Computed values

InSc<sub>5</sub>N<sub>6</sub> in P-3m1 by PET-OMAD-S (machine-learned potential) => enthalpy of formation -1.71 eV per atom
RbO in Immm, at the lattice parameters of CsO by HSE06@PBE => computed lowest direct band-gap energy E<sub>dir</sub> 3.236 eV
GaAl3As3Sb in P3m1 by GGA-PBEsol => V/N 24.3 Å^3/atom
ordered Ga<sub>0.2</sub>Al<sub>0.8</sub>As<sub>0.2</sub>Sb<sub>0.8</sub> in R3m, (0001) in-plane biaxial strain of +3% by GGA-PBEsol => strain along the (0001) plane normal -1.655 %
GaBP2 in P-4m2 by HSE => computed energy gap 1.12 eV
Al<sub>2</sub>CO in I-42d by SevenNet-0 (machine-learned potential) => lowest zone-center optical phonon frequency (negative if imaginary) 204.5 1/cm
Pd<sub>2</sub>B in Pnnm, +2% uniaxial strain parallel to [001] by r²SCAN => lowest zone-center optical phonon frequency (negative if imaginary) 93.27 1/cm
R-Nb<sub>2</sub>O<sub>5</sub> by PET-OMAD-S+D3(BJ) (machine-learned potential) => highest Γ-point phonon frequency of the simulation cell 865.6 1/cm
B1 HfN, under +1.8% shear between [001] and [110] by r²SCAN => density of states N(E) averaged over approximately E<sub>F</sub> ± 0.2 eV 0.295 states/eV per atom, Fermi velocity averaged over the Fermi surface 11.12 10⁵ m/s, strain energy E<sub>s</sub> 1.583 meV per atom, shear stress σ<sub>s</sub> 2.396 GPa
stannite-type SnMnCu<sub>2</sub>Se<sub>4</sub>, (001) in-plane biaxial strain of +2% by r²SCAN => density of states N(E) averaged over approximately E<sub>F</sub> ± 0.2 eV 0.042 states/eV per atom, spin polarisation in the vicinity of the Fermi level 57.16 %, highest spin magnetic moment among all atomic sites 4.423 μ_B, strain energy E<sub>s</sub> 3.755 meV per atom, average of the two in-plane principal stresses (tension taken as positive) 1.262 GPa
ordered CuGaS<sub>1.5</sub>Se<sub>0.5</sub> in R3m by rVV10 => density of states N(E) averaged over approximately E<sub>F</sub> ± 0.2 eV 0.652 states/eV per atom
ordered Sn<sub>0.25</sub>Si<sub>0.75</sub> in Cmcm by DFT-LDA => V/N 22.5 Å^3/atom